formula  symmetry  method  remark  result
CsMnSe2 (cesium manganese selenide)  I-4m2, No. 119  r²SCAN+rVV10  -  highest magnetic moment on any atom 3.93 μB; spontaneous magnetization 0.39 T; unsigned degree of spin polarisation at E_F 100 %; energy by which FM order is favored over the best competing order 18 meV per magnetic atom
RaNiMn2O6  Cm  r²SCAN+U  the magnetic order is undecided  highest magnetic moment on any atom 2.67 μB; spontaneous magnetization 0.34 T; energy by which FM order is favored over the best competing order -19 meV per magnetic atom
Fe2W3O12  Pbcn  r²SCAN+U  -  highest magnetic moment on any atom 4.05 μB; spontaneous magnetization 0.00 T; energy by which FM order is favored over the best competing order -5 meV per magnetic atom
MnNi6Ge (manganese nickel germanide)  Fm-3m, No. 225  r²SCAN  -  highest magnetic moment on any atom 3.55 μB; spontaneous magnetization 0.84 T; unsigned degree of spin polarisation at E_F 24 %
La2TiVO6 (lanthanum titanium vanadium oxide)  R-3, No. 148  r²SCAN+U  -  highest magnetic moment on any atom 2.02 μB; spontaneous magnetization 0.00 T; energy by which FM order is favored over the best competing order -18 meV per magnetic atom
CoWI5 (cobalt tungsten iodide)  Cmme, No. 67  r²SCAN+U+rVV10  -  highest magnetic moment on any atom 2.56 μB; spontaneous magnetization 0.00 T
Ti2TaNb  Cmmm  r²SCAN  -  highest magnetic moment on any atom 0.78 μB; spontaneous magnetization 0.35 T; unsigned degree of spin polarisation at E_F 24 %; energy by which FM order is favored over the best competing order 9 meV per magnetic atom
V5F12 (vanadium fluoride)  P-1, No. 2  r²SCAN+rVV10  -  highest magnetic moment on any atom 2.02 μB; spontaneous magnetization 0.73 T; unsigned degree of spin polarisation at E_F 100 %; energy by which FM order is favored over the best competing order 17.1 meV per magnetic atom